SevenNet-0 (machine-learned potential) run on TaNiAgAl [F-43m, cubic] (remark: without LO-TO splitting) finished: highest optical phonon frequency at Γ = 281 cm⁻¹